First-principles data

BPd₆Zn₂ (Fm3̄m), (111) slab, 4.6 Å film by r²SCAN+D3(BJ)-ATM -> WF 4.98 eV